{"formula": "monoclinic KCu2TaSe4", "sg": "Pm", "xc": "DFT (r2SCAN)", "unit cell dimension a [Å]": 5.673, "lattice parameter b [Å]": 7.745, "lattice parameter c [Å]": 9.975}
{"formula": "chalcopyrite magnesium silicon arsenide", "case": "iridium-on-magnesium substitution (Ir_{Mg}), sublattice concentration 1/10", "xc": "DFT (r2SCAN)", "unit cell dimension a [Å]": 5.900, "lattice parameter c [Å]": 10.63, "average bond length at the dopant site (4 nearest neighbors) [Å]": 2.414, "per-atom volume change ΔV/V0 [%]": -1.122}